Computed values

## amorphous phase of InGaZnO₄ (3 K/ps quench), O vacancy (charge +1; the missing O was bonded to 1 In, 1 Ga and 2 Zn; nearest metals Ga at 1.9 Å, Zn at 2.0 Å, Zn at 2.3 Å, In at 2.5 Å and Zn at 3.0 Å)
LAK on r²SCAN geometries results
remark: not checked against measurements; a learned potential made the glass; this form is never the stable one in HSE06
standard deviation of the full EPR spectrum due to In, Ga and H hyperfine splittings: 58.2 mT
RMS field spread σB of the whole In, Ga and H EPR hyperfine pattern about its center of gravity (largest single-nucleus contribution excluded): 18.5 mT
participation ratio (PR) of the spin density as a fraction of a roughly 170-atom cell: 0.052